When SiHCl3 adsorbed on bare rutile SnO2(110) (coverage 0.78 per nm², intact) is calculated with r2SCAN+rVV10 (remark: at best metastable, as a reacted form is lower in r2SCAN+rVV10), the min. d(Cl–Sn), adsorbate Cl to surface Sn is 2.84 Å, the largest Δr(Si–Cl) upon adsorption is 0.043 Å and the largest Δr(Si–H) upon adsorption is -0.009 Å.